| Compound | Symmetry | System | Method | Remark | Result |
|---|---|---|---|---|---|
| tungsten (W) | - | lanthanum substitutional (La_{W}), substituted fraction x = 1/32 | GGA-PBEsol | - | DOS within ~0.4 eV of EF 0.484 states/eV per atom |
| CASN (CaAlSiN₃) | No. 4 | (100)-oriented surface, 9.8 Å slab | r2SCAN+D3(BJ) | - | surface energy σ 1.89 J/m2 |
| RhIn2 | Fm-3m | (111) surface, 10.9 Å film | GGA-PBEsol | doubtful | DOS within ~0.2 eV of EF 0.518 states/eV per atom |
| AlRh₃La₂Si₄ | No. 115 | - | r²SCAN | - | DOS within ~0.4 eV of EF 0.529 states/eV per atom |
| Ga₄NiTi₅ | No. 123 | (110)-oriented surface, 7.8 Å slab | r²SCAN | - | mean NN distance 2.679 Å; film thickness measured between the outermost atomic centers 6.040 Å; shortest interatomic contact 2.469 Å |
| PtV₁₅ | No. 221 | - | rMS-RPBEl | - | DOS within ~0.4 eV of EF 1.352 states/eV per atom |
| CrGaSe3 | Cmc21 | - | r2SCAN+rVV10 | - | directional harmonic mean hole mass ⟨1/mh*⟩⁻¹ 0.571 m_e; maximum spin magnetic moment on a single atom 3.050 Bohr magnetons |
| CdHg2S2Se | C2 | - | r2SCAN+D3(BJ) | - | length of lattice vector a 7.010 Å; unit cell dimension b 4.286 Å; c 9.722 Å |